a-InGaZnO4 obtained at a quenching rate of 270 K ps⁻¹, O atom (bonded to 2 In, 1 Ga and 1 Zn; 3.70 Å from the defect) at interstitial H (charge +1; as a hydroxyl; nearest metals Ga at 2.3 Å, Ga at 2.7 Å, Zn at 2.7 Å, In at 2.8 Å and Zn at 3.0 Å) by HSE06 on r²SCAN geometries (remark: such values missed their lab check; a learned potential made the glass) → ¹⁷O quadrupole coupling C_Q (eQV_zz/h) -1.58 MHz